{"compound": "CuHfLa", "space_group": "P4/nmm", "method": "r²SCAN", "CIELAB lightness": 81, "a* value": 3, "CIELAB b*": 2, "chroma C*": 3}